Q: What does RPBE ΔSCF on r²SCAN+rVV10 geometries give for a surface Pt atom (bonded to 9 Pt, and to Cl of the adsorbate; level with the adsorbate-free surface's top heavy atom; one of 4 alike) beside the adsorbed product of the step WCl5 → WCl4* + Cl* on clean Pt(111) (coverage 0.94 per nm²) (remark: its lab check passed, but had no case like this; the program warned about the relaxation's electronic state; the product may have lower forms)?
A: The Pt 4f7/2 core-level binding energy (CLBE, Fermi-level reference, aligned to one measured peak) is 70.92 eV and the Pt 4f7/2 chemical shift referenced to the substrate's own Pt 4f7/2 line is -0.14 eV.